Computed values

r2SCAN+rVV10 predicts that orthorhombic Y2SnBi intermetallic [No. 63] has a mean atomic volume of 29.2 Å3/atom. r2SCAN shifted to the HSE06 gap gives tetragonal radium gadolinium platinum oxide (RaGd2PtO5) [No. 127] a direct optical absorption onset E_onset at 1 μm⁻¹ of 4.14 eV, a computed absorption edge offset above Eg of 0.09 eV, a direct optical absorption onset E_onset at 10 μm⁻¹ of 4.50 eV, an optical absorption coefficient for vertical transitions at a wavelength of 589 nm of 0.00 per μm and a maximum theoretical PV efficiency for a 0.5-micrometer-thick absorber (direct absorption only) of 0.0 %.